{"compound": "HF with trifluoroacetic acid, 240 °C, 3000 Pa", "method": "PySCF (B3LYP, small basis)", "remark": "the pressure is the additive's, beside 1,000 Pa of HF", "helper TS energy on nitride [eV]": -0.44, "ratio of additive-assisted to total nitride etch rate": 0.79, "additive-assisted transition-state energy on oxide [eV]": 0.11, "log10 of the nitride etch rate in nm/min": -1.64, "log₁₀ of the selectivity S for nitride": 2.53}